crystal & symmetry & case & theory & result \\
\hline
ferroelectric LiNbO3 & R3c & Rh on Li's site & r2SCAN meta-GGA & Rh–O nearest-neighbour bond length for charge +5 1.89 Å; displacement of Rh from the lattice site in charge state +5 0.18 Å; Rh–O nearest-neighbour bond length for charge +4 1.91 Å; displacement of Rh from the lattice site in charge state +4 0.18 Å; Rh–O nearest-neighbour bond length for charge +3 1.95 Å; displacement of Rh from the lattice site in charge state +3 0.20 Å \\
tetragonal ZrSiO$_{4}$ & I4$_{1}$/amd & Rh$_\text{Zr}$ defect & DD-RSH-CAM & Rh–O nearest-neighbour bond length for charge +3 1.85 Å; displacement of Rh from the lattice site in charge state +3 0.52 Å; Rh–O nearest-neighbour bond length for charge 0 1.92 Å; displacement of Rh from the lattice site in charge state 0 0.51 Å; Rh–O nearest-neighbour bond length for charge -1 1.96 Å; displacement of Rh from the lattice site in charge state -1 0.48 Å \\
B-Nb$_{2}$O$_{5}$ & - & Rh$_\text{Nb}$ defect & r2SCAN meta-GGA & Rh–O nearest-neighbour bond length for charge -2 1.96 Å; displacement of Rh from the lattice site in charge state -2 0.23 Å \\